Computed values

* Si(111) with a monolayer of H (one on each outermost Si atom), etch step (*Si)Si(OH)3 + H2O(g) + NH3(g) → *SiH + NH3(g) + Si(OH)4(g) (H2O breaking the last Si-Si back bond, with NH3 as the proton's relay; once the site has reacted with 2 H2O), 1.15 nm² cell: HSE06-D3(BJ)//r²SCAN+rVV10 with a ωB97M-V cluster correction (remark: not checked against measurements) energy of co-adsorption of both molecules prior to reaction (exothermic negative) -0.96 eV
* OH-terminated a-SiO2, 4.1 OH/nm², etch step (*O)2SiF2 + HF(g) + H2O(g) → (*O)SiF3 + *OH + H2O(g) (HF breaking the Si-O back bond, with H2O as the proton's relay; once the site has reacted with 1 HF), at a site where one Si atom starts bonded to F at 1.57, F at 1.57, O at 1.61, O at 1.61 Å, 1.45 nm² cell: HSE06-D3(BJ)//r²SCAN+rVV10 (remark: not checked against measurements; one patch of a glass that a learned potential made; one site of one small amorphous model; the surface is metastable, as it has a lower form) E_ads of both molecules together before reaction (negative if bound) -1.30 eV, overall reaction energy, separated reactants to separated products -0.60 eV, energy of reaction from the isolated reactants to the adsorbed products, without desorption -1.28 eV, product desorption energy 0.68 eV
* β-Si3N4(0001) passivated by 6.0 NH2 and 6.0 NH per nm², etch step (*N)2(*NH)Si(NH2) + HF(g) + NH3(g) → (*N)2SiF(NH2)···*NH2 + NH3(g) (HF adding across the Si-N back bond (to *NH), with NH3 as the proton's relay), 1.50 nm² cell: rev-vdW-DF2//r²SCAN+rVV10 (remark: not checked against measurements) E_ads of both molecules together before reaction (negative if bound) -1.16 eV, overall reaction energy, separated reactants to separated products 0.30 eV, energy of reaction from the isolated reactants to the adsorbed products, without desorption 0.00 eV, product desorption energy 0.29 eV
* chlorinated (-111) surface of monoclinic HfO2, with 2.3 terminal and 6.9 bridging Cl per nm², etch step *HfCl2 + *O + HF(g) + HF(g) → *HfCl2-F + *O-H + HF(g) (HF splitting its H-F bond over HfCl2 and O, with a second HF as the proton's relay), at a site where one Hf atom starts bonded to O at 1.98, O at 2.03, O at 2.06, O at 2.17, O at 2.31, Cl at 2.42, Cl at 2.73 Å, 1.31 nm² cell: HSE06-D3(BJ)//r²SCAN+rVV10 (remark: not checked against measurements; includes the strain of a crowded layer) E_ads of both molecules together before reaction (negative if bound) -0.69 eV, overall reaction energy, separated reactants to separated products 0.80 eV, most favorable ΔE_r among the sites examined, with reactants and products both at infinite separation -1.02 eV, energy of reaction from the isolated reactants to the adsorbed products, without desorption 0.22 eV
* Ge(100)(2×1) with two H atoms per dimer (one on each Ge), etch step (*Ge)2(*GeH)GeH + H2O(g) + H2O(g) → (*Ge)2GeH(OH) + *GeH2 + H2O(g) (H2O breaking the Ge-Ge dimer bond, with a second H2O as the proton's relay), 1.28 nm² cell: HSE06-D3(BJ)//r²SCAN+rVV10 (remark: not checked against measurements) energy of co-adsorption of both molecules prior to reaction (exothermic negative) -0.53 eV, overall reaction energy (isolated reactants to isolated products) 0.13 eV, ΔE_rxn from isolated reactants to adsorbed products (before desorption) -0.22 eV, desorption energy of the gas-phase product 0.35 eV
* Si0.5Ge0.5(100)-(2×1) with one H per dimer atom, etch step (*Si)GeF3 + HF(g) + H2O(g) → *SiH + GeF4(g) + H2O(g) (HF breaking the last Ge-Si back bond, with H2O as the proton's relay; once the site has reacted with 2 HF), at a site where one Ge atom starts bonded to F at 1.72, F at 1.74, F at 1.74, Si at 2.39 Å, 1.22 nm² cell: RPBE//r²SCAN+rVV10 (remark: not checked against measurements; one random arrangement of the alloy) E_ads of both molecules together before reaction (negative if bound) -0.27 eV, overall reaction energy, separated reactants to separated products -0.22 eV, energy of reaction from the isolated reactants to the adsorbed products, without desorption 1.16 eV, total desorption energy of both volatile products -1.38 eV